Simulation summary

PbCdSeTe (Pmm2, no. 25)
functional: GLLB-SC
mean electron mass: 0.30 electron masses

Cd2MnZnSe4 (Cm)
functional: DFT-PBE
mean electron mass: 0.05 electron masses

GaAlN2 (P3m1)
functional: DFT-PBEsol
mean electron mass: 0.24 electron masses

In3Al3PAs5 (P3m1, no. 156), biaxially strained by -3% in the (0001) plane
functional: DFT (LDA)
mean electron mass: 0.06 electron masses

AgAlS2 (silver aluminium sulfide) (P3m1, no. 156), ε_[1-100] = -1%, uniaxial
functional: DFT-PBEsol
remark: doubtful
mean electron mass: 0.37 electron masses

In5BN6 (P31m, no. 157)
functional: DFT (LDA)
remark: doubtful: the gap is so narrow that the bands may be inverted
mean electron mass: 0.05 electron masses

CaMg2Sb2 (P-3m1, no. 164), in the CaMg2Bi2 lattice
functional: DFT-PBEsol
mean electron mass: 0.29 electron masses

CuGaSiO4 (C2/m, no. 12)
functional: DFT-PBEsol
remark: doubtful: the gap is so narrow that the bands may be inverted
mean electron mass: 3.19 electron masses